With PET-OMat-S (machine-learned potential), we obtain for orthorhombic HfZr₅FeAs₂ in Amm2 a transverse speed of sound in a polycrystal of 2.728 km/s and an elastic Debye temperature of 337.4 K.